Calculated properties

Calculations on the oxo-transfer reaction MoO<sub>2</sub>Cl<sub>2</sub> + CO → MoOCl<sub>2</sub> + CO<sub>2</sub> in the gas phase with r2SCAN-D4//ωB97X-D3(BJ) (remark: the same calculation in ωB97M-V missed its lab check on transition metals' reaction enthalpies) yield a ΔH<sub>rxn</sub> at 298 K of 55.4 kJ mol⁻¹.